Formula & Case & Functional & Remark & Result \\
\hline
a free-standing (100) film of 6 cation layers cut from polar orthorhombic (Pca21) Hf0.5Zr0.5O2 & polar axis c, Hf and Zr in alternate planes, 1×2 cell, bare, doped with 1 Y for Hf and 1 interstitial H per 51 Å² cell, dopants in the outermost cation layer at the face with the lower vacuum level before doping & r2SCAN+rVV10 & not checked against measurements; the doped film is only metastable & avg. effective CN of Y 4.2; average Y–ligand distance in the first coordination shell 2.183 angstrom; mean Bader charge q$_B$ of yttrium 2.24 e; closest Y···H contact distance 3.01 angstrom; mean per-bond change in bond vector at large distances from the dopants 0.00 angstrom \\
free-standing (001) slab of polar orthorhombic (Pca21) ZrO$_2$ with 6 cation layers & polar axis c, 1×2 cell, with 2 × (OH⁻ added on the positive face and H⁺ added on the negative face), doped with 2 Y for Zr and 1 O vacancy per 53 Å² cell, dopants in the outermost cation layer at the polarization's negative face & r2SCAN+rVV10 & not checked against measurements; includes a lasting rearrangement of the host & avg. effective CN of Y 5.4; average Y–ligand distance in the first coordination shell 2.248 angstrom; mean Bader charge q$_B$ of yttrium 2.23 e; shortest Y–Y distance 3.47 angstrom; closest Y-to-O-vacancy distance 2.24 angstrom; mean per-bond change in bond vector at large distances from the dopants 0.01 angstrom \\